Formula, Functional, Remark, Result
bilayer of ScOBr, r²SCAN+rVV10, -, interfacial work of separation 0.216 J m⁻²; interfacial shear stiffness 14.8 GPa/nm; vertical gap between the layers' outermost atomic centres 2.874 Å
"interface between crystalline W3Pt and Al2O3, interfacial oxygen 4.5 nm⁻²", r²SCAN, a learned potential made the glass; this method failed its lab check, gate electrode EWF 4.680 eV
CrO2(100) (P4_2/mnm) on top of Dy2O3(110) (Ia-3), r²SCAN+rVV10 with HSE06 band edges, this method failed a lab check: a barrier's change between two metals on one substrate; 4f levels left out, n-SBH 3.23 eV; p-SBH 2.26 eV
amorphous Si2Ta2O9 on Si, r²SCAN, a learned potential made the glass; this method failed its lab check, density of the insulating layer 4.570 g/cm3; ion-clamped dielectric constant of the insulator 2.940